First-principles data

When RbSrNb2O6 (space group P4/mmm) is calculated with r2SCAN+rVV10, the shear modulus μ is 114 GPa and the modulus of elasticity is 286 GPa.
We ran DFT (r2SCAN) on B2 CoBe and found that its shear modulus μ is 120 GPa and its modulus of elasticity is 302 GPa.
We ran DFT (r2SCAN) on CuAsTe (space group Pnma) and found that its shear modulus μ is 23 GPa and its modulus of elasticity is 62 GPa.
We ran DFT (r2SCAN) on Sc4FeAl3 (space group P4/mmm) and found that its shear modulus μ is 37 GPa and its modulus of elasticity is 97 GPa.